With LAK on r2SCAN geometries, we obtain for an O atom (bonded to 2 In, 1 Ga and 1 Zn; to 2 In and 1 Ga without the defect; 3.74 Å from the defect) at interstitial H (charge +1; as a hydroxyl; nearest metals Zn at 2.3 Å, Zn at 2.4 Å, Ga at 2.5 Å, Ga at 2.8 Å and In at 3.2 Å) in amorphous InGaZnO4 (cooled at 270 K/ps) (remark: such values missed their lab check; a learned potential made the glass) a ¹⁷O quadrupole coupling constant (C_Q) of 4.54 MHz.